First-principles data

r2SCAN meta-GGA run on SrY4In5 [P4/mmm, #123] finished: volume per atom = 27.8 Å3/atom
r2SCAN meta-GGA run on BaAuAlGe2 [I4mm, #107] finished: volume per atom = 22.7 Å3/atom